First-principles data

We ran PET-OMat-S (machine-learned potential) on Ti3Co2Ru2Al (space group C2/m) and found that its enthalpy of mixing ΔH$_{mix}$ from the I4/mmm end members Ti$_3$Ru$_4$Al and Ti$_3$Co$_4$Al is 3.040 meV atom⁻¹.